First-principles data

Calculations on Ti on Y's site in cubic Y2O3 [Ia-3] (on the Y site with 6 O neighbours at a mean 2.28 Å, net spin 1 μB at charge +2 and 0 μB at charge +1, in a metastable form at charge +1) with HISS (remark: from an extrapolated curve; such barriers missed their lab check, and real ones can be far lower) yield a Marcus barrier for electron capture in charge state +2 of 2.43 eV.
Calculations on polar orthorhombic (Pca21) ZrO2 with Sc on 6.25% of the cation sites and H on 3.12% of the anion sites (stress-free, one quasi-random Zr30Sc2O62H2 cell) with HSE06 (remark: not checked against measurements) yield a polycrystalline bulk modulus in the Hill approximation of 204 GPa and a GH of 105 GPa.
With transition-state theory with Eckart tunneling on ωB97M-V//ωB97X-D3(BJ), we obtain for the ligand redistribution SiBr3CH3(g) + Al(CH3)3(g) → SiBr2(CH3)2(g) + Al(CH3)2Br(g) (remark: not checked against measurements) a log₁₀ reaction probability per collision (100 °C, high-pressure limit) of -18.0, a log₁₀ reaction probability per collision (200 °C, high-pressure limit) of -15.5, a log₁₀ reaction probability per collision (300 °C, high-pressure limit) of -13.9 and a log₁₀ reaction probability per collision (400 °C, high-pressure limit) of -12.7.
With r2SCAN ΔSCF, we obtain for an O atom (bonded to 2 Zr at 2.17 to 2.28 Å, 1 Hf at 2.21 Å and 1 La at 2.54 Å; bonded to the added La; 4.0 Å into the orthorhombic Hf0.5Zr0.5O2 from the electrode's outer plane that the polarization points towards) at La on Hf's site (2.4 Å into the orthorhombic Hf0.5Zr0.5O2 from the electrode's outer plane that the polarization points towards) in a stack of Hf0.5Zr0.5O2 (orthorhombic) between two W(001) contacts (remark: atoms' shifts narrowly missed their lab check; one small model of the interface; the oxide's binding energies are probably too high) an O 1s core-electron binding energy (CEBE) from the Fermi level, with one-line calibration to experiment of 530.92 eV.